{"formula": "CHCHCH(ads) → C2H2(ads) + CH(ads) on η2-phase CuAl(001), Al/Cu-terminated, Miller indices referred to axes b < c < a", "xc": "r²SCAN+rVV10//rev-vdW-DF2", "remark": "the same calculation in rev-vdW-DF2 missed its lab check; the surface itself rearranges", "Ea from the adsorbed reactant [eV]": 2.14}
{"formula": "reaction RuCl2(CO)3* → RuCl2(CO)2* + CO* on Ru/Si-terminated CsCl-type RuSi(110) precovered with 4.1 I per nm²", "case": "0.97 nm² of surface per periodic cell", "xc": "optB88-vdW//rev-vdW-DF2", "remark": "the same calculation in rev-vdW-DF2 missed its lab check on clean surfaces' barriers", "Ea from the adsorbed reactant [eV]": 1.58, "apparent activation energy relative to the gas-phase reactant [eV]": -0.37}
{"formula": "the reaction CH3OH* → CH2OH* + H* on Ru(10-15) precovered with 0.6 cymene per nm²", "case": "1.69 nm² cell, cymene: p-cymene", "xc": "rev-vdW-DF2", "remark": "this method missed its lab check on clean surfaces' barriers; the search may have missed a lower arrangement of the layer", "Ea from the adsorbed reactant [eV]": 0.36, "reverse barrier referenced to the products adsorbed separately [eV]": 0.96}
{"formula": "dissociation of adsorbed HCOOH into adsorbed CHOH and O on N(CH3)2-precovered Mo(110) (4.5 N(CH3)2 per nm²)", "case": "1.12 nm² of surface per periodic cell", "xc": "optB88-vdW//rev-vdW-DF2", "remark": "the same calculation in rev-vdW-DF2 missed its lab check on clean surfaces' barriers; the layer rearranges into a higher form than its reference, and a lower one may exist", "Ea from the adsorbed reactant [eV]": 0.32, "reverse barrier referenced to the products adsorbed separately [eV]": 1.72, "transition-state energy relative to that on the clean surface, both referenced to the gas phase [eV]": 0.61}
{"formula": "elementary step Al(CH2CHCH2)I2* + * → Al(CH2CHCH2)I* + I* on Ni2Al3(10-11) with Al termination", "xc": "rev-vdW-DF2", "remark": "this method missed its lab check", "Ea from the adsorbed reactant [eV]": 0.41, "apparent activation energy relative to the gas-phase reactant [eV]": -2.90}
{"formula": "N(CH3)3* → CH3N(CH2)CH3* + H* over the clean Al-terminated D023-ZrAl3(110) surface", "xc": "RPBE//rev-vdW-DF2", "Ea from the adsorbed reactant [eV]": 1.56, "apparent activation energy relative to the gas-phase reactant [eV]": 1.17}
{"formula": "decomposition of CH3CH* into CH3C* and H* over Si/Ti-terminated TiSi2(131) in the C54 phase (lattice constants ordered a < b < c)", "xc": "optB88-vdW//rev-vdW-DF2", "remark": "the same calculation in rev-vdW-DF2 missed its lab check", "Ea from the adsorbed reactant [eV]": 0.83}
{"formula": "SiHCl3(ads) → SiCl3(ads) + H(ads) on Si-terminated PtSi(011), axes b < a < c, at an Pt precoverage of 17.7 nm⁻²", "case": "1.58 nm² of surface per periodic cell", "xc": "optB88-vdW//rev-vdW-DF2", "remark": "the same calculation in rev-vdW-DF2 missed its lab check on clean surfaces' barriers; an adsorbed state may be short-lived; it may split as it lands; the saddle is mainly another motion than the bond's breaking", "Ea from the adsorbed reactant [eV]": 0.04}
{"formula": "reaction SiC(CH3)(NCH3)2* → Me-amd* + Si* on Ni/Si-terminated NiSi(010) (axes b < a < c)", "case": "Me-amd: N,N'-dimethylacetamidinate", "xc": "r²SCAN+rVV10//rev-vdW-DF2", "remark": "the same calculation in rev-vdW-DF2 missed its lab check; the surface itself rearranges; a pose that displaces a surface atom is lower", "Ea from the adsorbed reactant [eV]": 0.41}
{"formula": "the reaction Si2H6* → 2 SiH3* on Si-terminated CoSi2(111) precovered with 0.7 iPr-dad per nm²", "case": "1.49 nm² cell, iPr-dad: 1,4-diisopropyl-1,4-diazabutadiene", "xc": "r²SCAN+rVV10//rev-vdW-DF2", "remark": "the same calculation in rev-vdW-DF2 missed its lab check on clean surfaces' barriers", "Ea from the adsorbed reactant [eV]": 0.77, "reverse barrier referenced to the products adsorbed separately [eV]": 2.73, "apparent activation energy relative to the gas-phase reactant [eV]": 0.33}
{"formula": "splitting of SiH3N(CH3)2* into N(CH3)2* and SiH3* on the silicon-terminated (110) face of Mo3Si already carrying 16.3 adsorbed oxygen atoms per square nanometer", "case": "1.35 nm² of surface per periodic cell", "xc": "rev-vdW-DF2", "remark": "this method missed its lab check on clean surfaces' barriers; the surface itself rearranges; the layer rearranges into a lower form than its reference; it may split as it lands; the barrier may be too high, as the path starts above the reactants' lowest state; counts from the reactant's rearranged layer; the top may be too high, as its layer is in a higher form than the reactant's; the search may have missed a lower arrangement of the layer; may include a further rebuilding of the surface", "Ea from the adsorbed reactant [eV]": 2.42}
{"formula": "reaction AlH(N(CH3)3)* → Al(N(CH3)3)* + H* on Al-terminated NiAl(100)", "xc": "r²SCAN+rVV10//rev-vdW-DF2", "remark": "the same calculation in rev-vdW-DF2 missed its lab check", "Ea from the adsorbed reactant [eV]": 0.39}
{"formula": "dissociation of adsorbed SiHCl3 into SiHCl2* and Cl* on Si-terminated TaSi2(10-12) bearing 7.9 CH3 per nm²", "case": "1.53 nm² of surface per periodic cell", "xc": "r²SCAN+rVV10//rev-vdW-DF2", "remark": "the same calculation in rev-vdW-DF2 missed its lab check on clean surfaces' barriers; the surface itself rearranges; the layer has a lower arrangement that the search missed; the barrier may be too high, as the path starts above the reactants' lowest state; the layer rearranges into a higher form than its reference, and a lower one may exist; the barrier may be too low, as DFT didn't follow the whole path", "Ea from the adsorbed reactant [eV]": 2.09}
{"formula": "reaction Ir(EtCp)(chd)* → Ir(cyclo[CH2CHCHCHCHCH])(EtCp)* + H* on Ir(111) precovered with 3.7 NH per nm²", "case": "1.61 nm² cell, chd: 1,3-cyclohexadiene", "xc": "RPBE//rev-vdW-DF2", "remark": "the layer has a lower arrangement that the search missed; the search may have missed a lower arrangement of the layer; the reactant is unbound in this method, so this means little", "Ea from the adsorbed reactant [eV]": 1.29}
{"formula": "formation of N(CH3)2* and H* from adsorbed HN(CH3)2 on (010)-oriented ScSi with Sc/Si surface termination (Miller indices for c < a < b)", "xc": "RPBE//rev-vdW-DF2", "Ea from the adsorbed reactant [eV]": 1.10, "apparent activation energy relative to the gas-phase reactant [eV]": 0.58}
{"formula": "the reaction CH3F* → CH3* + F* on Pt(111)", "xc": "RPBE//rev-vdW-DF2", "remark": "the reactant is unbound in this method, so this means little", "Ea from the adsorbed reactant [eV]": 2.05}